Simulation summary

| Compound | Symmetry | System | Method | Result | experiment |
|---|---|---|---|---|---|
| CdGeO3 | No. 62 | at the lattice parameters of CdSnO3 | HSE06 | calculated smallest direct gap 1.383 eV | - |
| Sc5Bi4Se | No. 139 | - | r²SCAN | energy of formation -1.0 eV/atom | - |
| TiMo4Al | No. 12 | +1.5% [001] uniaxial strain, lateral dimensions fixed | PBEsol | density of states within about 0.2 eV of the Fermi level 0.837 states/eV per atom; energy relative to the unstrained cell 3.205 meV/atom; uniaxial stress, positive in tension 4.771 GPa | - |
| ScPt6Zn | No. 123 | - | HSE06 | density of states within about 0.2 eV of the Fermi level 0.593 states/eV per atom; shear modulus (Hill average) 88.67 GPa; Young's modulus (Hill average) 235.3 GPa; elastic constant C11 311.5 GPa; elastic constant C12 179.7 GPa; elastic constant C13 186.7 GPa | - |
| Ga2AsSb | No. 43 | I-4 ordering | r²SCAN | energy relative to the I-42d order 0.000 meV/atom | - |
| AgAuN2O6 | No. 3 | at p = 8 GPa | PBEsol | mean electron mass 1.68 m_e | - |
| NaHoO2 | R-3m | - | HSE06 | largest spin moment on one atom 3.946 μB | - |
| Li2Al2SeS3 | Fmm2 | P1 order with 67% unlike pairs | HSE06 | density 2.491 g/cm³; mean distance to the nearest neighbour 2.320 Å | - |
| Ba3As2O8 | No. 166 | - | WC | mean electron mass 0.40 m_e | - |
| BaLuP2O8 | No. 164 | at p = 2 GPa | TM | density of states within about 0.4 eV of the Fermi level 0.765 states/eV per atom | - |
| RhC6N6H3 | No. 162 | - | HSE06 | density 1.969 g/cm³; mean distance to the nearest neighbour 1.223 Å; lattice constant a 6.714 Å; lattice constant c 5.662 Å; mean distance from the Rh site to its 6 nearest neighbours 2.002 Å | a = 6.56, c = 5.89 Å (trigonal) |
| HfZrIr2Co2Tl2 | No. 115 | - | PBEsol | lowest optical phonon at the zone centre (negative if imaginary) 50.25 cm⁻¹ | - |